Calculated properties

* Co1 La2 (I4/mcm): r²SCAN largest site-resolved magnetic moment 1.44 μ_B, J_s 0.00 T, modulus of the electron spin polarization P(E_F) 0.0 %, FM stabilisation energy against the most favourable competing order -90 meV per magnetic atom